Relaxed structures from a DFT study of Pd at the coincidence interface of Mo(110) with β-Si3N4(0001)

They can include metastable forms and reference structures, such as a clean host or a free molecule. Learned potentials proposed many of the starting structures, and made any amorphous part.

A slab (Mo90N64PdSi48), relaxed in r2SCAN with the first 43 atoms held:
203
Lattice="0 7.7175 0 -13.6428 0 0 0 0 36.51" pbc="T T F"
N -2.222 1.028 15.489
N -11.529 1.501 15.456
N -6.637 1.457 15.515
Si -1.19 2.458 15.539
N -9.056 4.964 15.523
N -4.761 5.199 15.489
N -13.46 5.405 15.544
Si -8.401 1.648 15.637
Si -4.013 3.615 15.604
N -2.261 3.849 15.639
Si -1.586 5.47 15.646
Si -10.848 7.625 15.613
Si -7.99 6.339 15.655
N -9.079 0.025 15.752
Si -12.052 2.371 16.849
Si -2.784 0.249 16.934
Si -5.623 1.343 16.92
N -0.108 2.521 16.851
Si -5.175 6.053 16.932
N -4.514 7.683 16.855
N -8.998 2.539 17.006
N -4.45 2.666 16.996
N -11.335 4.028 17.02
Si -9.538 4.213 17.011
Si -12.49 5.491 16.966
N -6.906 6.341 17.044
N -11.491 6.929 17.059
N -2.11 6.243 17.164
Mo -10.009 7.399 18.808
Mo -0.08 2.378 18.908
Mo -10.734 2.497 18.911
Mo -8.019 2.453 18.875
Mo -2.741 2.455 18.899
Mo -0.84 5.131 18.929
Mo -3.559 5.167 18.913
Mo -12.633 7.645 18.93
Mo -7.268 7.608 18.887
Mo -5.392 2.706 18.978
Mo -6.336 5.132 18.998
Mo -1.684 7.586 19.049
Mo -4.545 7.692 19.109
Mo -11.815 4.852 19.179
Mo -9.018 5.067 19.243
Pd -2.111 1.998 6.053
N -2.391 4.287 6.594
N -9.098 0.045 6.716
N -2.007 0.001 6.695
N -11.554 1.458 6.906
N -6.635 1.471 6.897
N -9.135 4.954 6.91
N -4.98 5.292 6.868
Si -1.616 6.053 7.008
Si -8.214 1.497 7.149
Si -0.878 3.55 7.118
Si -4.019 4.02 7.085
N -0.078 5.13 7.093
Si -10.792 0.071 7.152
Si -8.274 6.282 7.16
N -4.592 0.051 8.248
Si -5.604 1.479 8.231
Si -5.337 6.154 8.248
Si -2.833 0.082 8.264
Si -12.07 2.29 8.275
N -4.458 2.857 8.296
N -11.387 3.91 8.264
Si -9.63 4.097 8.267
Si -12.466 5.276 8.344
N -11.389 6.701 8.344
N -8.926 2.46 8.367
N -0.169 2.621 8.39
N -7.104 6.402 8.391
N -2.253 6.202 8.588
N -2.26 0.992 9.697
N -9.124 0.034 9.768
N -11.648 1.433 9.773
N -6.589 1.518 9.762
Si -8.353 1.652 9.829
Si -1.237 2.405 9.759
Si -4.05 3.698 9.789
N -2.27 3.819 9.769
N -9.118 4.894 9.792
N -4.866 5.269 9.76
N -13.42 5.362 9.833
Si -8.079 6.315 9.849
Si -10.894 7.569 9.833
Si -1.556 5.421 9.895
N -4.564 0.01 11.192
Si -2.8 0.181 11.176
Si -5.604 1.436 11.197
Si -12.128 2.286 11.201
N -0.248 2.41 11.208
N -4.535 2.838 11.222
N -11.398 3.891 11.231
Si -9.636 4.077 11.234
Si -5.298 6.122 11.203
N -8.87 2.484 11.259
Si -12.435 5.313 11.26
N -7.069 6.317 11.263
N -2.057 6.302 11.304
N -11.369 6.723 11.269
N -2.284 1.023 12.628
N -11.605 1.448 12.639
N -6.599 1.469 12.65
Si -1.235 2.44 12.648
N -4.815 5.256 12.647
N -9.089 0.034 12.727
Si -8.361 1.642 12.707
Si -4.034 3.672 12.677
N -2.273 3.861 12.691
N -9.107 4.916 12.676
N -13.427 5.348 12.703
Si -1.559 5.47 12.739
Si -8.046 6.327 12.721
Si -10.847 7.578 12.707
N -4.564 0.001 14.107
Si -2.804 0.191 14.074
Si -5.609 1.427 14.086
Si -12.103 2.324 14.052
N -0.224 2.449 14.067
N -8.861 2.485 14.148
N -4.524 2.811 14.115
N -11.381 3.933 14.145
Si -9.606 4.089 14.127
Si -12.425 5.353 14.129
Si -5.283 6.103 14.092
N -7.043 6.316 14.153
N -2.077 6.306 14.174
N -11.358 6.757 14.162
Mo -11.741 1.158 21.085
Mo -9.004 1.202 21.11
Mo -1.758 3.776 21.105
Mo -13.568 6.318 21.148
Mo -6.294 1.241 21.184
Mo -3.562 1.245 21.162
Mo -0.847 1.193 21.208
Mo -12.668 3.71 21.194
Mo -7.189 3.77 21.232
Mo -4.474 3.814 21.184
Mo -10.84 6.347 21.19
Mo -2.661 6.339 21.179
Mo -8.093 6.414 21.231
Mo -5.403 6.361 21.187
Mo -9.902 3.726 21.252
Mo -13.573 2.465 23.394
Mo -10.839 2.469 23.404
Mo -8.106 2.48 23.422
Mo -5.372 2.493 23.407
Mo -2.655 2.499 23.402
Mo -11.758 5.055 23.41
Mo -9.028 5.064 23.431
Mo -6.298 5.059 23.419
Mo -3.564 5.067 23.401
Mo -0.835 5.051 23.394
Mo -12.654 7.619 23.406
Mo -9.943 7.637 23.399
Mo -7.205 7.643 23.4
Mo -4.472 7.64 23.413
Mo -1.747 7.632 23.392
Mo -11.753 1.196 25.629
Mo -9.022 1.201 25.642
Mo -6.293 1.206 25.641
Mo -3.561 1.204 25.629
Mo -0.835 1.201 25.624
Mo -12.66 3.77 25.632
Mo -9.934 3.771 25.634
Mo -7.201 3.775 25.643
Mo -4.472 3.778 25.641
Mo -1.744 3.772 25.627
Mo -13.573 6.344 25.63
Mo -10.842 6.347 25.643
Mo -2.652 6.346 25.633
Mo -8.115 6.351 25.645
Mo -5.382 6.355 25.639
Mo -13.57 2.486 27.871
Mo -10.843 2.49 27.879
Mo -8.115 2.488 27.88
Mo -5.38 2.487 27.879
Mo -2.652 2.486 27.873
Mo -11.753 5.059 27.874
Mo -9.022 5.063 27.883
Mo -6.293 5.06 27.88
Mo -3.564 5.059 27.875
Mo -0.836 5.059 27.875
Mo -12.663 7.633 27.875
Mo -9.936 7.633 27.878
Mo -7.203 7.635 27.881
Mo -4.474 7.631 27.877
Mo -1.747 7.632 27.874
Mo -11.756 1.202 30.003
Mo -9.025 1.204 30.006
Mo -6.293 1.2 30.003
Mo -3.561 1.203 30.005
Mo -0.836 1.203 30.004
Mo -12.66 3.775 30.005
Mo -9.936 3.773 30.005
Mo -7.201 3.775 30.004
Mo -4.469 3.775 30.003
Mo -1.742 3.775 29.999
Mo -13.572 6.346 30.002
Mo -10.843 6.349 30.007
Mo -8.116 6.345 30.005
Mo -5.383 6.347 30.004
Mo -2.654 6.349 30.001

A slab (Mo90N64PdSi48), relaxed in r2SCAN with the first 43 atoms held:
203
Lattice="0 7.7175 0 -13.6428 0 0 0 0 36.51" pbc="T T F"
N -2.222 1.028 15.489
N -11.529 1.501 15.456
N -6.637 1.457 15.515
Si -1.19 2.458 15.539
N -9.056 4.964 15.523
N -4.761 5.199 15.489
N -13.46 5.405 15.544
Si -8.401 1.648 15.637
Si -4.013 3.615 15.604
N -2.261 3.849 15.639
Si -1.586 5.47 15.646
Si -10.848 7.625 15.613
Si -7.99 6.339 15.655
N -9.079 0.025 15.752
Si -12.052 2.371 16.849
Si -2.784 0.249 16.934
Si -5.623 1.343 16.92
N -0.108 2.521 16.851
Si -5.175 6.053 16.932
N -4.514 7.683 16.855
N -8.998 2.539 17.006
N -4.45 2.666 16.996
N -11.335 4.028 17.02
Si -9.538 4.213 17.011
Si -12.49 5.491 16.966
N -6.906 6.341 17.044
N -11.491 6.929 17.059
N -2.11 6.243 17.164
Mo -10.009 7.399 18.808
Mo -0.08 2.378 18.908
Mo -10.734 2.497 18.911
Mo -8.019 2.453 18.875
Mo -2.741 2.455 18.899
Mo -0.84 5.131 18.929
Mo -3.559 5.167 18.913
Mo -12.633 7.645 18.93
Mo -7.268 7.608 18.887
Mo -5.392 2.706 18.978
Mo -6.336 5.132 18.998
Mo -1.684 7.586 19.049
Mo -4.545 7.692 19.109
Mo -11.815 4.852 19.179
Mo -9.018 5.067 19.243
N -2.411 3.8 6.498
N -9.098 0.029 6.713
N -1.875 0.228 6.808
N -11.558 1.438 6.895
N -6.641 1.446 6.903
N -9.151 4.947 6.908
N -4.89 5.223 6.892
Si -10.787 0.059 7.145
Si -8.218 1.484 7.145
Si -3.954 3.923 7.079
N -0.086 5.214 7.13
Si -8.27 6.264 7.15
Si -1.351 6.43 7.173
Si -0.992 3.718 7.252
N -4.594 0.026 8.236
Si -5.61 1.453 8.236
Si -12.1 2.283 8.24
Si -5.301 6.112 8.23
Si -2.849 0.13 8.269
N -0.218 2.624 8.312
N -4.47 2.808 8.322
N -11.401 3.899 8.256
Si -9.633 4.082 8.263
N -11.387 6.699 8.35
N -8.933 2.447 8.364
Si -12.441 5.278 8.379
N -7.088 6.367 8.372
N -2.234 6.223 8.601
N -2.277 1.004 9.722
Si -1.247 2.401 9.744
N -2.271 3.824 9.748
N -9.125 0.025 9.761
N -11.676 1.431 9.753
N -6.597 1.494 9.769
Si -8.353 1.641 9.827
Si -4.068 3.679 9.781
N -9.122 4.884 9.785
N -4.857 5.258 9.765
N -13.419 5.354 9.848
Si -8.071 6.301 9.833
Si -10.896 7.575 9.832
Si -1.565 5.426 9.913
N -4.567 0.004 11.195
Si -2.807 0.184 11.187
Si -5.607 1.429 11.199
Si -12.132 2.286 11.191
N -0.251 2.418 11.191
N -4.537 2.831 11.228
N -11.397 3.889 11.229
Si -9.633 4.071 11.231
Si -5.298 6.115 11.199
N -8.873 2.477 11.257
Si -12.432 5.311 11.273
N -7.071 6.308 11.256
N -2.06 6.304 11.318
N -11.371 6.725 11.268
N -2.283 1.023 12.634
N -11.609 1.448 12.632
Si -1.236 2.44 12.641
N -4.817 5.254 12.648
N -9.09 0.032 12.725
N -6.601 1.466 12.653
Si -8.361 1.639 12.706
Si -4.037 3.67 12.676
N -2.274 3.861 12.685
N -9.107 4.912 12.673
N -13.427 5.346 12.71
Si -1.56 5.468 12.746
Si -8.046 6.323 12.715
Si -10.847 7.578 12.707
Si -12.103 2.324 14.05
N -4.565 0 14.109
Si -2.805 0.191 14.077
Si -5.608 1.426 14.087
N -0.224 2.45 14.062
N -8.862 2.483 14.147
N -4.523 2.81 14.117
N -11.38 3.932 14.144
Si -9.604 4.088 14.126
Si -12.423 5.352 14.132
Si -5.284 6.102 14.091
N -7.044 6.315 14.151
N -2.078 6.306 14.178
N -11.358 6.758 14.162
Mo -11.741 1.158 21.084
Mo -9.004 1.202 21.111
Mo -1.758 3.776 21.104
Mo -13.568 6.318 21.148
Mo -6.294 1.242 21.185
Mo -3.563 1.245 21.162
Mo -0.847 1.193 21.208
Mo -12.669 3.711 21.194
Mo -7.19 3.77 21.233
Mo -4.474 3.814 21.185
Mo -10.841 6.347 21.191
Mo -2.661 6.339 21.179
Mo -8.093 6.414 21.231
Mo -5.404 6.36 21.187
Mo -9.901 3.726 21.253
Mo -13.573 2.466 23.395
Mo -10.84 2.47 23.406
Mo -8.104 2.481 23.422
Mo -5.374 2.492 23.408
Mo -2.656 2.498 23.404
Mo -11.757 5.057 23.409
Mo -9.029 5.065 23.432
Mo -6.299 5.06 23.421
Mo -3.565 5.065 23.4
Mo -0.835 5.05 23.395
Mo -12.654 7.621 23.407
Mo -9.941 7.64 23.398
Mo -7.205 7.643 23.401
Mo -4.472 7.639 23.415
Mo -1.748 7.632 23.391
Mo -11.756 1.201 25.631
Mo -9.024 1.203 25.644
Mo -6.294 1.206 25.644
Mo -3.565 1.204 25.627
Mo -0.836 1.2 25.623
Mo -12.66 3.771 25.631
Mo -9.931 3.77 25.631
Mo -7.201 3.775 25.646
Mo -4.472 3.776 25.643
Mo -1.742 3.769 25.63
Mo -13.573 6.345 25.621
Mo -10.845 6.348 25.645
Mo -2.651 6.345 25.635
Mo -8.115 6.352 25.647
Mo -5.383 6.353 25.64
Mo -11.741 5.084 27.842
Mo -1.76 7.607 27.842
Mo -13.571 2.486 27.888
Mo -10.85 2.497 27.885
Mo -8.118 2.495 27.883
Mo -5.38 2.481 27.881
Mo -2.647 2.479 27.879
Mo -3.56 5.042 27.873
Mo -9.022 5.071 27.88
Mo -6.291 5.059 27.885
Mo -0.832 5.053 27.875
Mo -12.667 7.64 27.876
Mo -7.206 7.636 27.886
Mo -4.476 7.624 27.875
Mo -9.941 7.651 27.878
Mo -0.884 1.14 30.02
Mo -9.042 1.219 30.01
Mo -6.297 1.202 30.005
Mo -3.561 1.189 30.006
Mo -12.611 3.837 30.022
Mo -9.937 3.787 30.006
Mo -7.198 3.773 30.005
Mo -4.454 3.761 30.007
Mo -1.735 3.764 30.049
Mo -13.573 6.347 30.005
Mo -5.381 6.342 30.004
Mo -2.652 6.321 29.991
Mo -10.847 6.377 29.997
Mo -8.119 6.351 30.005
Mo -11.764 1.216 30.056
Pd -13.587 2.5 31.967

A slab (Mo90N64PdSi48), relaxed in r2SCAN with the first 43 atoms held:
203
Lattice="0 7.7175 0 -13.6428 0 0 0 0 36.51" pbc="T T F"
N -2.222 1.028 15.489
N -11.529 1.501 15.456
N -6.637 1.457 15.515
Si -1.19 2.458 15.539
N -9.056 4.964 15.523
N -4.761 5.199 15.489
N -13.46 5.405 15.544
Si -8.401 1.648 15.637
Si -4.013 3.615 15.604
N -2.261 3.849 15.639
Si -1.586 5.47 15.646
Si -10.848 7.625 15.613
Si -7.99 6.339 15.655
N -9.079 0.025 15.752
Si -12.052 2.371 16.849
Si -2.784 0.249 16.934
Si -5.623 1.343 16.92
N -0.108 2.521 16.851
Si -5.175 6.053 16.932
N -4.514 7.683 16.855
N -8.998 2.539 17.006
N -4.45 2.666 16.996
N -11.335 4.028 17.02
Si -9.538 4.213 17.011
Si -12.49 5.491 16.966
N -6.906 6.341 17.044
N -11.491 6.929 17.059
N -2.11 6.243 17.164
Mo -10.009 7.399 18.808
Mo -0.08 2.378 18.908
Mo -10.734 2.497 18.911
Mo -8.019 2.453 18.875
Mo -2.741 2.455 18.899
Mo -0.84 5.131 18.929
Mo -3.559 5.167 18.913
Mo -12.633 7.645 18.93
Mo -7.268 7.608 18.887
Mo -5.392 2.706 18.978
Mo -6.336 5.132 18.998
Mo -1.684 7.586 19.049
Mo -4.545 7.692 19.109
Mo -11.815 4.852 19.179
Mo -9.018 5.067 19.243
N -2.379 4.322 6.614
N -2.15 7.523 6.58
N -9.092 0.047 6.713
Pd -0.926 1.386 6.788
N -11.54 1.453 6.907
N -6.637 1.487 6.893
N -9.139 4.961 6.912
N -4.988 5.313 6.872
Si -0.844 3.583 6.955
Si -1.676 5.95 7.036
Si -8.215 1.505 7.145
Si -3.996 4.073 7.104
N -0.066 5.155 7.076
Si -10.781 0.062 7.154
Si -8.27 6.284 7.158
Si -2.847 0.065 8.23
Si -5.599 1.495 8.22
N -4.602 0.061 8.25
Si -12.046 2.298 8.272
N -0.181 2.605 8.346
N -4.428 2.863 8.269
N -11.39 3.917 8.263
Si -9.63 4.103 8.27
Si -12.478 5.282 8.335
Si -5.346 6.166 8.254
N -11.391 6.702 8.346
N -8.932 2.464 8.365
N -7.109 6.407 8.395
N -2.238 6.219 8.63
N -2.279 0.993 9.694
N -9.126 0.039 9.767
N -11.647 1.436 9.77
N -6.587 1.531 9.755
Si -8.351 1.657 9.827
Si -1.264 2.404 9.754
Si -4.048 3.699 9.785
N -2.275 3.825 9.787
N -9.12 4.897 9.794
N -13.418 5.343 9.834
N -4.873 5.267 9.759
Si -10.895 7.57 9.834
Si -1.553 5.422 9.917
Si -8.083 6.318 9.851
N -4.568 0.008 11.192
Si -2.803 0.18 11.174
Si -5.604 1.437 11.193
Si -12.131 2.287 11.2
N -0.252 2.416 11.195
N -4.537 2.838 11.218
N -11.396 3.889 11.232
Si -9.635 4.077 11.236
Si -5.3 6.121 11.204
N -8.869 2.485 11.258
Si -12.433 5.309 11.26
N -7.072 6.319 11.264
N -2.052 6.306 11.322
N -11.372 6.723 11.267
N -2.286 1.025 12.627
N -11.61 1.447 12.637
N -6.6 1.469 12.648
Si -1.236 2.442 12.643
N -4.817 5.255 12.646
N -9.091 0.035 12.726
Si -8.36 1.642 12.706
Si -4.034 3.671 12.675
N -2.273 3.862 12.697
N -9.107 4.916 12.677
N -13.424 5.344 12.705
Si -1.557 5.47 12.748
Si -8.048 6.328 12.722
Si -10.849 7.578 12.707
N -4.564 0.001 14.107
Si -2.803 0.193 14.073
Si -5.609 1.426 14.085
Si -12.104 2.324 14.052
N -0.224 2.449 14.064
N -8.861 2.485 14.148
N -4.525 2.811 14.114
N -11.38 3.932 14.145
Si -9.605 4.089 14.128
Si -12.424 5.351 14.129
Si -5.283 6.103 14.092
N -7.043 6.317 14.153
N -2.076 6.308 14.179
N -11.358 6.757 14.162
Mo -11.741 1.158 21.085
Mo -9.004 1.202 21.11
Mo -1.758 3.776 21.105
Mo -13.568 6.318 21.148
Mo -6.294 1.241 21.184
Mo -3.562 1.245 21.162
Mo -0.847 1.193 21.208
Mo -12.668 3.71 21.193
Mo -7.189 3.77 21.232
Mo -4.474 3.814 21.184
Mo -10.84 6.347 21.19
Mo -2.661 6.339 21.179
Mo -8.093 6.414 21.231
Mo -5.404 6.361 21.187
Mo -9.902 3.726 21.252
Mo -13.573 2.465 23.394
Mo -10.839 2.469 23.404
Mo -8.106 2.48 23.422
Mo -5.372 2.493 23.407
Mo -2.655 2.499 23.402
Mo -11.758 5.055 23.41
Mo -9.029 5.064 23.431
Mo -6.299 5.059 23.419
Mo -3.564 5.067 23.401
Mo -0.835 5.051 23.394
Mo -12.654 7.619 23.406
Mo -9.943 7.637 23.399
Mo -7.205 7.643 23.4
Mo -4.472 7.64 23.413
Mo -1.747 7.632 23.392
Mo -11.753 1.196 25.629
Mo -9.022 1.201 25.642
Mo -6.293 1.206 25.641
Mo -3.561 1.204 25.629
Mo -0.835 1.201 25.624
Mo -12.66 3.77 25.632
Mo -9.934 3.77 25.634
Mo -7.201 3.775 25.643
Mo -4.472 3.778 25.641
Mo -1.744 3.772 25.627
Mo -13.573 6.344 25.63
Mo -10.842 6.347 25.643
Mo -2.652 6.346 25.633
Mo -8.115 6.351 25.645
Mo -5.382 6.355 25.639
Mo -13.571 2.486 27.871
Mo -10.843 2.489 27.879
Mo -8.116 2.488 27.879
Mo -5.381 2.487 27.879
Mo -2.653 2.486 27.873
Mo -11.753 5.059 27.874
Mo -9.022 5.063 27.883
Mo -6.293 5.06 27.88
Mo -3.564 5.059 27.875
Mo -0.836 5.059 27.875
Mo -12.663 7.633 27.875
Mo -9.936 7.633 27.878
Mo -7.203 7.635 27.881
Mo -4.475 7.631 27.877
Mo -1.747 7.632 27.874
Mo -11.756 1.202 30.003
Mo -9.025 1.204 30.006
Mo -6.293 1.2 30.003
Mo -3.561 1.203 30.005
Mo -0.837 1.203 30.003
Mo -12.66 3.775 30.005
Mo -9.936 3.773 30.005
Mo -7.201 3.775 30.004
Mo -4.469 3.775 30.003
Mo -1.742 3.775 29.999
Mo -13.572 6.346 30.002
Mo -10.843 6.349 30.007
Mo -8.116 6.345 30.005
Mo -5.383 6.347 30.004
Mo -2.654 6.349 30.001

A slab (Mo90N64PdSi48), relaxed in r2SCAN with the first 43 atoms held:
203
Lattice="0 7.7175 0 -13.6428 0 0 0 0 36.51" pbc="T T F"
N -2.222 1.028 15.489
N -11.529 1.501 15.456
N -6.637 1.457 15.515
Si -1.19 2.458 15.539
N -9.056 4.964 15.523
N -4.761 5.199 15.489
N -13.46 5.405 15.544
Si -8.401 1.648 15.637
Si -4.013 3.615 15.604
N -2.261 3.849 15.639
Si -1.586 5.47 15.646
Si -10.848 7.625 15.613
Si -7.99 6.339 15.655
N -9.079 0.025 15.752
Si -12.052 2.371 16.849
Si -2.784 0.249 16.934
Si -5.623 1.343 16.92
N -0.108 2.521 16.851
Si -5.175 6.053 16.932
N -4.514 7.683 16.855
N -8.998 2.539 17.006
N -4.45 2.666 16.996
N -11.335 4.028 17.02
Si -9.538 4.213 17.011
Si -12.49 5.491 16.966
N -6.906 6.341 17.044
N -11.491 6.929 17.059
N -2.11 6.243 17.164
Mo -10.009 7.399 18.808
Mo -0.08 2.378 18.908
Mo -10.734 2.497 18.911
Mo -8.019 2.453 18.875
Mo -2.741 2.455 18.899
Mo -0.84 5.131 18.929
Mo -3.559 5.167 18.913
Mo -12.633 7.645 18.93
Mo -7.268 7.608 18.887
Mo -5.392 2.706 18.978
Mo -6.336 5.132 18.998
Mo -1.684 7.586 19.049
Mo -4.545 7.692 19.109
Mo -11.815 4.852 19.179
Mo -9.018 5.067 19.243
Pd -6.107 6.974 5.934
N -2.43 3.869 6.512
N -9.086 0.018 6.724
N -1.886 0.227 6.798
N -6.624 1.312 6.854
N -11.55 1.404 6.902
N -9.032 4.981 6.91
N -4.958 5.278 6.866
Si -8.008 6.261 6.964
Si -8.236 1.454 7.12
Si -3.983 3.973 7.059
N -0.08 5.218 7.131
Si -10.745 0.038 7.159
Si -1.333 6.439 7.173
Si -1.002 3.738 7.272
Si -5.603 1.451 8.245
Si -12.073 2.284 8.223
N -11.369 3.9 8.225
Si -9.579 4.127 8.222
N -4.565 0.047 8.262
Si -2.823 0.134 8.282
N -8.867 2.467 8.339
N -0.212 2.63 8.302
N -4.512 2.86 8.292
Si -5.344 6.143 8.298
Si -12.414 5.272 8.378
N -11.377 6.692 8.363
N -7.076 6.351 8.47
N -2.217 6.23 8.602
N -2.267 1.013 9.725
Si -1.228 2.404 9.742
N -2.261 3.825 9.728
N -9.129 0.041 9.779
N -11.671 1.439 9.751
N -6.588 1.506 9.754
Si -8.356 1.646 9.817
Si -4.056 3.686 9.782
N -9.133 4.891 9.789
N -13.41 5.345 9.845
N -4.826 5.266 9.775
Si -8.089 6.303 9.841
Si -10.892 7.579 9.835
Si -1.548 5.428 9.914
N -4.566 0.005 11.193
Si -2.804 0.185 11.19
Si -5.605 1.431 11.195
Si -12.124 2.29 11.189
N -0.246 2.421 11.191
N -4.529 2.831 11.219
N -11.396 3.891 11.231
Si -9.633 4.076 11.224
Si -5.308 6.117 11.211
N -8.866 2.483 11.251
Si -12.425 5.313 11.273
N -7.075 6.308 11.274
N -2.052 6.306 11.315
N -11.375 6.731 11.272
N -2.282 1.024 12.634
N -11.607 1.451 12.632
N -6.599 1.471 12.646
Si -1.232 2.441 12.64
N -9.09 0.034 12.733
Si -8.363 1.641 12.701
Si -4.034 3.671 12.675
N -2.272 3.862 12.678
N -9.111 4.914 12.675
N -13.425 5.346 12.71
N -4.815 5.253 12.651
Si -1.555 5.47 12.746
Si -8.048 6.323 12.722
Si -10.846 7.58 12.708
Si -12.101 2.325 14.049
N -4.565 0 14.107
Si -2.805 0.191 14.078
Si -5.61 1.426 14.085
N -8.861 2.484 14.146
N -0.224 2.45 14.062
N -4.522 2.81 14.114
N -11.381 3.933 14.147
Si -9.604 4.089 14.125
Si -12.422 5.353 14.133
Si -5.286 6.102 14.094
N -7.044 6.315 14.157
N -2.078 6.305 14.177
N -11.359 6.759 14.163
Mo -11.741 1.158 21.086
Mo -9.004 1.202 21.11
Mo -1.758 3.776 21.105
Mo -13.568 6.318 21.148
Mo -6.294 1.241 21.184
Mo -3.562 1.245 21.162
Mo -0.847 1.194 21.208
Mo -12.668 3.71 21.193
Mo -7.189 3.77 21.232
Mo -4.474 3.814 21.184
Mo -10.841 6.347 21.191
Mo -2.661 6.339 21.179
Mo -8.093 6.414 21.231
Mo -5.403 6.361 21.187
Mo -9.902 3.726 21.252
Mo -13.573 2.465 23.394
Mo -10.839 2.469 23.404
Mo -8.106 2.48 23.422
Mo -5.372 2.493 23.407
Mo -2.655 2.499 23.402
Mo -11.758 5.055 23.41
Mo -9.028 5.064 23.431
Mo -6.298 5.06 23.419
Mo -3.564 5.067 23.401
Mo -0.835 5.051 23.394
Mo -12.654 7.619 23.406
Mo -9.943 7.637 23.399
Mo -7.205 7.643 23.4
Mo -4.472 7.64 23.413
Mo -1.747 7.633 23.392
Mo -11.753 1.197 25.629
Mo -9.022 1.201 25.642
Mo -6.293 1.206 25.641
Mo -3.561 1.204 25.63
Mo -0.835 1.202 25.624
Mo -12.66 3.77 25.632
Mo -9.933 3.771 25.634
Mo -7.201 3.776 25.643
Mo -4.472 3.778 25.641
Mo -1.744 3.773 25.627
Mo -13.573 6.345 25.63
Mo -10.842 6.347 25.643
Mo -2.652 6.347 25.633
Mo -8.115 6.351 25.645
Mo -5.382 6.355 25.639
Mo -13.57 2.486 27.871
Mo -10.843 2.49 27.879
Mo -8.115 2.489 27.88
Mo -5.38 2.487 27.879
Mo -2.652 2.486 27.873
Mo -11.753 5.059 27.874
Mo -9.022 5.064 27.883
Mo -6.293 5.06 27.88
Mo -3.563 5.06 27.875
Mo -0.835 5.06 27.875
Mo -12.662 7.634 27.875
Mo -9.936 7.633 27.878
Mo -7.203 7.635 27.881
Mo -4.474 7.631 27.877
Mo -1.747 7.632 27.874
Mo -11.755 1.203 30.003
Mo -9.024 1.204 30.006
Mo -6.292 1.201 30.003
Mo -3.561 1.203 30.005
Mo -0.836 1.204 30.004
Mo -12.659 3.776 30.005
Mo -9.936 3.774 30.005
Mo -7.201 3.776 30.004
Mo -4.469 3.775 30.003
Mo -1.741 3.776 29.999
Mo -13.571 6.346 30.002
Mo -10.843 6.35 30.007
Mo -8.116 6.346 30.005
Mo -5.382 6.348 30.004
Mo -2.654 6.349 30.001
